Simulation summary

At the DFT (PBEsol) level, the complex stacking fault on (1 1 1) with displacement vector 1/6[1 1 -2] in L12 Al3Lu (remark: not checked against measurements) shows a stacking fault energy of 0.560 J/m². At the r2SCAN on r2SCAN+rVV10 geometries level, adsorbed atomic O on bare NiAl(110) (coverage 1.08 per nm²) shows a work function Φ of the adsorbate/substrate system of 4.89 eV.